First-principles data

WC gives P substituting for C in Cr4GaAlC2 (space group P-6m2) (25% P) a density of states within about 0.4 eV of the Fermi level of 0.877 states/eV per atom, a spin polarisation near the Fermi level of -0.28 %, a net spin moment of the cell of 2.447 μB and a largest spin moment on one atom of 1.174 μB.

GGA-PBEsol gives RuCePO (space group No. 129) a density of states within about 0.4 eV of the Fermi level of 1.099 states/eV per atom, a spin polarisation near the Fermi level of 45.66 % and a largest spin moment on one atom of 0.483 μB.

AM05 predicts that a zirconium dopant on a hafnium site (Zr_Hf) in NbHfCN (space group No. 160) (7.69% Zr doping) has a density of states within about 0.4 eV of the Fermi level of 0.320 states/eV per atom.

DFT-LDA gives RuIr (space group No. 12) a density of states within about 0.4 eV of the Fermi level of 0.921 states/eV per atom.

PW91 predicts that a gallium dopant on an aluminum site (Ga_Al) (site 2 of 2) in Al2NiNb (space group No. 119) (1-in-18 replacement) has a density of states within about 0.4 eV of the Fermi level of 0.798 states/eV per atom.

GGA-PBE predicts that Nb substituting for Ti in a sheet of ZrTiSe4 (25% Nb) (remark: doubtful: the average over energy may be far from the value at the Fermi level itself, and can even change the other way) has a density of states within about 0.4 eV of the Fermi level of 0.286 states/eV per atom.

DFT-LDA gives Hg3Ag3ScZr (space group No. 6) a density of states within about 0.4 eV of the Fermi level of 0.624 states/eV per atom.

GGA-PBEsol gives a tin dopant on an indium site (Sn_In) in ordered In0.5Ga0.5Sb0.5As0.5 (space group No. 160) (1-in-7 replacement) (remark: doubtful) a density of states within about 0.4 eV of the Fermi level of 0.179 states/eV per atom.

GGA-PBE gives Cu2OSe (space group No. 115) a density of states within about 0.4 eV of the Fermi level of 0.419 states/eV per atom.

RPBE gives Co2Mo2TiSi3 (space group No. 63) a density of states within about 0.4 eV of the Fermi level of 0.519 states/eV per atom.

DFT-LDA gives a neutral oxygen interstitial (O_i) in L10 GaTi (cell size N_atoms = 32) a density of states within about 0.4 eV of the Fermi level of 0.667 states/eV per atom.

revPBE gives a sheet of WReS4 a density of states within about 0.4 eV of the Fermi level of 0.394 states/eV per atom.

PBE+D3(BJ) gives Sn4Cu3Au (space group No. 5) a density of states within about 0.4 eV of the Fermi level of 0.321 states/eV per atom.

GFN1-xTB (tight binding) gives TaMo3S6Se2 (space group Pm) a density of states within about 0.4 eV of the Fermi level of 0.303 states/eV per atom.

r²SCAN predicts that a neutral cobalt-site vacancy (V_Co) (next to 8 Fe, 3 Ni and 1 Pd) in Ni2PdCo3Fe6 (space group No. 65) (cell size N_atoms = 24) has a density of states within about 0.4 eV of the Fermi level of 0.756 states/eV per atom, a spin polarisation near the Fermi level of -64.97 %, a net spin moment of the cell of 46.2 μB and a largest spin moment on one atom of 2.993 μB.

GGA-PBE gives A15 Nb3Pb (space group Pm-3n) (remark: doubtful: the average over energy may be far from the value at the Fermi level itself, and can even change the other way) a density of states within about 0.4 eV of the Fermi level of 1.043 states/eV per atom.

GGA-PBEsol gives ordered In0.25Ga0.75P0.25Sb0.75 (space group No. 6) a density of states within about 0.4 eV of the Fermi level of 0.080 states/eV per atom and an energy of mixing from Ga4PSb3 and In4PSb3 in the Amm2 structure of 16.61 meV/atom.

rSCAN gives Ag6SiSb (space group No. 25) a density of states within about 0.4 eV of the Fermi level of 0.236 states/eV per atom.

r²SCAN predicts that an indium dopant on a silver site (In_Ag) in Cu2Ag (space group No. 164) (1-in-9 replacement) (remark: doubtful) has a density of states within about 0.4 eV of the Fermi level of 0.306 states/eV per atom.

GGA-PBEsol gives a neutral ruthenium-site vacancy (V_Ru) in rutile RuO2 (cell size N_atoms = 24) a density of states within about 0.4 eV of the Fermi level of 0.538 states/eV per atom.

r²SCAN+D3(BJ)-ATM gives PdBi2 (space group No. 139) (at a (001) biaxial strain of -1.2%) a density of states within about 0.4 eV of the Fermi level of 0.397 states/eV per atom.

PBE+rVV10L gives neutral phosphorus on the molybdenum site (P_Mo) in MoNiP2 (space group No. 194) (cell size N_atoms = 32) a density of states within about 0.4 eV of the Fermi level of 0.385 states/eV per atom.

GGA-PBEsol gives Ta3WMo2 (space group Amm2) a density of states within about 0.4 eV of the Fermi level of 0.673 states/eV per atom, a shear modulus (Hill average) of 88.41 GPa, a Young's modulus (Hill average) of 237.1 GPa and a Poisson's ratio (Hill average) of 0.341.

rev-vdW-DF2 gives substitutional tungsten (W_Nb) in Nb (1-in-32 replacement) a density of states within about 0.4 eV of the Fermi level of 1.377 states/eV per atom.

GGA-PBE predicts that Co3PdAg5Sn3 (space group P3m1) has a density of states within about 0.4 eV of the Fermi level of 0.725 states/eV per atom, a spin polarisation near the Fermi level of -54.35 % and a largest spin moment on one atom of 1.717 μB.

GGA-PBE predicts that an oxygen dopant on a nitrogen site (O_N) (site 4 of 4) in Zr2HfN3 (space group No. 164) (1-in-18 replacement) has a density of states within about 0.4 eV of the Fermi level of 0.277 states/eV per atom.

GGA-PBE predicts that WP (space group P-6m2) has a density of states within about 0.4 eV of the Fermi level of 0.368 states/eV per atom.

GGA-PBE predicts that a neutral hydrogen interstitial (H_i) in Ti2ZrN3 (space group No. 164) (cell size N_atoms = 24) has a density of states within about 0.4 eV of the Fermi level of 0.376 states/eV per atom.

GGA-PBE predicts that an antimony dopant on a tin site (Sb_Sn) (site 8 of 10) in Sn5Ge (space group No. 1) (1-in-20 replacement) has a density of states within about 0.4 eV of the Fermi level of 0.147 states/eV per atom.

LAK predicts that PbAu4SiP4 (space group No. 38) has a density of states within about 0.4 eV of the Fermi level of 0.257 states/eV per atom.

GGA-PBE gives a nitrogen dopant on an oxygen site (N_O) (site 1 of 3) in ordered Ba0.5Sr0.5TaO3 (space group No. 123) (8.33% N doping) a density of states within about 0.4 eV of the Fermi level of 0.218 states/eV per atom.

GGA-PBEsol gives Cl substituting for Se in CuFeOSe (space group P3m1) (25% Cl) (remark: not the ground state) a density of states within about 0.4 eV of the Fermi level of 0.688 states/eV per atom, a spin polarisation near the Fermi level of -61.07 %, a net spin moment of the cell of 16.72 μB and a largest spin moment on one atom of 3.684 μB.